Calculations on an AuCuSeS3(001) slab (space group No. 11) (22.9-Å-thick slab) with HSE06 yield a mean NN distance of 2.221 Å, a slab thickness d between the centres of the outermost atoms of 20.96 Å and a smallest interatomic separation of 2.059 Å.
Calculations on an isolated sheet of TaNbAgS4 (space group No. 156) (1L nanosheet) with r²SCAN+D3(BJ) yield a mean NN distance of 2.446 Å, a thickness d from the bottommost to the topmost atom of 10.36 Å and an a of 3.359 Å.
Calculations on a CoCuAl(100) slab (space group No. 11) (7.7-Å-thick slab) with r2SCAN yield a mean NN distance of 2.454 Å, a slab thickness d between the centres of the outermost atoms of 6.622 Å and a smallest interatomic separation of 2.412 Å.
With r2SCAN, we obtain for a Zr2CuSi4(001) slab (space group No. 63) (3.7-Å-thick slab) a mean NN distance of 2.420 Å, a slab thickness d between the centres of the outermost atoms of 2.716 Å and a smallest interatomic separation of 2.244 Å.
With PBEsol, we obtain for the (11-20) surface of GeS (germanium monosulfide) (space group No. 160) (7.5-Å-thick slab) a mean NN distance of 2.430 Å, a slab thickness d between the centres of the outermost atoms of 5.642 Å and a smallest interatomic separation of 2.398 Å.
With r2SCAN, we obtain for a PtAu4(101) slab (space group No. 87) (10.3-Å-thick slab) a mean NN distance of 2.792 Å, a slab thickness d between the centres of the outermost atoms of 9.346 Å and a smallest interatomic separation of 2.750 Å.
With PBEsol, we obtain for a Ru2Si(100) slab (space group No. 12) (4.9-Å-thick slab) a mean NN distance of 2.371 Å, a slab thickness d between the centres of the outermost atoms of 4.046 Å and a smallest interatomic separation of 2.355 Å.
With PBEsol, we obtain for a Mn2Co4Ga2C(101) slab (space group No. 139) (4.2-Å-thick slab) a mean NN distance of 2.023 Å, a slab thickness d between the centres of the outermost atoms of 2.696 Å and a smallest interatomic separation of 1.873 Å.